Computed values

* CaCu2Ga3 (P6/mmm), Au substituting for Cu, 1 in 12: DFT-PBEsol substitution energy -0.28 eV
* PtZn3 (Pmmn), Pd substituting for Pt, 1 in 8: DFT-PBEsol substitution energy 0.13 eV
* Ta2PdS6 (C2/m), C_S center (site 3 of 3), sublattice concentration 1/18: rVV10 substitution energy 3.92 eV
* Ni3N (P6322), Co substituting for Ni, 1 in 18: hybrid DFT (HSE06) substitution energy 0.86 eV
* In4NP2As (P1), Ru_In center (site 3 of 4), sublattice concentration 1/16: SevenNet-l3i5 (machine-learned potential) substitution energy 0.94 eV
* Zr2Zn3In3 (Pmmm), Mo_Zr center, sublattice concentration 1/8: hybrid DFT (HSE06) substitution energy 2.41 eV
* Sn3GeSi2N8 (R3m), C substituting for N (next to 2 Si and 2 Sn), 1 in 16: hybrid DFT (HSE06) substitution energy 3.27 eV
* L12 TaRh3 (Pm-3m), V substituting for Rh, 1 in 24: DFT (r2SCAN) substitution energy 0.56 eV